Calculated properties

| formula | case | method | remark | U_eff (q = 0) [eV] | U_eff (q = -1) [eV] |
|---|---|---|---|---|---|
| vacant C site near the interface of SiO$_2$ on 4H-SiC(11$\bar{2}$0) | 0.7 Å into the 4H-SiC from interface 1, at a site bonded to 4 Si | DFT-HSE06 | one site in one model; the defect moves or rebonds away from this site; includes a wider rearrangement of the stack; this method missed its lab check | 1.48 | 0.08 |